Simulation summary

Q: What does LC-ωPBE-D3(BJ)/SMD//B3LYP-D4 give for the aqueous cleavage of the Si-O bond of Si(CH3)2F-OSiH3 (a cluster model of a low-k organosilicate) by water (3 further explicit waters, in pure water, associative path) (remark: this method missed its lab check; in ωB97M-V/SMD it lies below a neighboring minimum, so is no barrier from that side)?
A: The Gibbs free energy of the second transition state (H transfer) relative to the separated reactants at 25 °C is 89.0 kJ/mol and the free energy of the third transition state (Si-O bond breaking with hydrogen transfer) with respect to the isolated reactants at 25 °C is 88.2 kJ/mol.

Q: What does PBE0-D3(BJ)/SMD//B3LYP-D4 give for the aqueous cleavage of the Ge-Ge bond of Ge(GeH3)(OH)2-GeH3 (a cluster model of germanium) by water (6 further explicit waters, in pure water, direct path with no adduct) (remark: this method missed its lab check; in ωB97M-V/SMD it lies below a neighboring minimum, so is no barrier from that side)?
A: The Gibbs free energy of the second transition state (H transfer) relative to the separated reactants at 25 °C is 106.6 kJ/mol.

Q: What does LC-ωPBE-D3(BJ)/SMD//B3LYP-D4 give for HF-induced scission of the Si–O linkage of Si(OH)₃-OH in the aqueous phase (plus 4 explicit H2O, etchant conc. 1 M, proceeding associatively) (remark: this method missed its lab check; in ωB97M-V/SMD it lies below a neighboring minimum, so is no barrier from that side)?
A: The Gibbs free energy of the second transition state (H transfer) relative to the separated reactants at 25 °C is 28.5 kJ/mol.

Q: What does r2SCAN-D4/SMD//B3LYP-D4 give for the aqueous cleavage of the Si-H bond of SiF3-H by OH⁻ with N(CH3)4⁺ (3 further explicit waters, etchant at 1 mol/L, its parts already together, associative path) (remark: this method missed its lab check; in ωB97M-V/SMD it lies below a neighboring minimum, so is no barrier from that side)?
A: The Gibbs free energy change ΔG on going from the separated reactants to the second TS (Si–O bond formation) at 25 °C is -46.5 kJ/mol.

Task: estimate the r2SCAN-D4/SMD//B3LYP-D4 result for the aqueous cleavage of the Ge-Ge bond of Ge(OH)-Ge at a corner of a ten-atom germanium cage capped with H, as on a (111) face (a cluster model of germanium), by HF₂⁻ (plus 3 explicit H2O, etchant conc. 1 M, proceeding associatively) (remark: this method missed its lab check; no saddle was found, so a constrained structure stands in for it).
Answer: free-energy change at 25 °C on going from the separated reactants to the second transition state (in which Ge–Ge breaks and H is transferred) 111.8 kJ/mol

Task: estimate the ωB97M-V/SMD//B3LYP-D4 result for the aqueous-phase H₂O₂ oxidation of the SiF₃-SiH₂OH cluster model of Si at its Si-Si bond (stepwise oxidative pathway, 1 M etchant, 3 added explicit waters) (remark: this method missed its lab check; in ωB97M-V/SMD it lies below a neighboring minimum, so is no barrier from that side).
Answer: Gibbs free energy of the second transition state (H transfer) relative to the separated reactants at 25 °C 21.2 kJ/mol

Q: What does PBE0-D3(BJ)/SMD//B3LYP-D4 give for the hydrolysis of the Si–C bond of Si(OH)₃-CH₃ (a low-k organosilicate cluster model) in aqueous solution (6 explicit H2O added, in neat water, dissociative) (remark: this method missed its lab check; no saddle was found, so a constrained structure stands in for it)?
A: The Gibbs free energy change ΔG on going from the separated reactants to the second TS (Si–O bond formation) at 25 °C is 129.2 kJ/mol.

Task: estimate the PBE0-D3(BJ)/SMD//B3LYP-D4 result for HF₂⁻-mediated scission of the B–N bond in B(NH₂)₂–NHB(NH₂)₂ in water (boron nitride cluster model) (plus 3 explicit H2O, etchant conc. 1 M, proceeding associatively) (remark: this method missed its lab check; in ωB97M-V/SMD it lies below a neighboring minimum, so is no barrier from that side).
Answer: Gibbs free energy of the second transition state (H transfer) relative to the separated reactants at 25 °C 49.3 kJ/mol and free energy of the third activated complex (H transfer) relative to the sum of the individual reactant free energies at 25 °C 44.5 kJ/mol